Calculated properties

[r2SCAN+rVV10] Ca4Sb2O (001) deposited on Ca3BiN (110): interface separation energy = 0.604 J/m2, d_min (film–substrate) = 3.03 Å, interface dipole potential = 0.883 eV
[r²SCAN] P4SiZn4 [No. 115]: V/N = 18.4 A^3/atom
[r2SCAN+rVV10] TaTe [No. 62], spin-paired calculation: V/N = 21.7 A^3/atom
[r²SCAN] ordered Mg0.5Zn0.5InNS [No. 29]: total magnetic moment per atom = 0.00 Bohr magnetons per atom
[r2SCAN+rVV10 with HSE06 band edges] SrS (100)/AgGaS2 (101) heterojunction: valence band offset (film relative to the substrate) = -0.276 eV, conduction band offset (film relative to the substrate) = 0.869 eV
[r2SCAN+rVV10 with HSE06 band edges] ScPd3 (100) on a CaS (100) substrate, coincidence cell 2 (remark: this method failed a lab check: a barrier's change between two metals on one substrate): n-type barrier height = 1.22 eV, p-type barrier height = 2.17 eV
[r2SCAN+rVV10] SrRuO3 (100) deposited on cubic LaAlO3 (110): d_min (film–substrate) = 1.91 Å, interface dipole potential = -0.187 eV
[HSE06 + spin-orbit coupling] Zn0.3125Cd0.6875Se/Zn0.5Mg0.5Se interface (substrate: Zn0.375Cd0.625Se(001)): conduction band offset (second layer relative to the first layer) = 0.785 eV, valence band offset (first layer relative to the second layer) = 0.341 eV, theoretical band gap E_g of the first layer = 1.57 eV, theoretical band gap E_g of the second layer = 2.70 eV
[HSE06 with r2SCAN's spin-orbit shift] bilayer with PtSeTe on top of WSe2: theoretical band gap E_g of the bottom layer = 1.72 eV, theoretical band gap E_g of the top layer = 1.13 eV
[r2SCAN+rVV10] AlO4Ta [No. 13], partner: Ni(111): work of adhesion to Ni(111) (r2SCAN+rVV10) = 1.37 J/m2
[r2SCAN+rVV10] Au (111) deposited on CaWO4 (112) (remark: this method failed a lab check: work of separation): interface separation energy = 0.491 J/m2
[r²SCAN] D022 Al3Zr: energy liberated by reaction with solid Al = 0.00 eV per Al atom, first-stage gravimetric Al uptake capacity = 0.0 %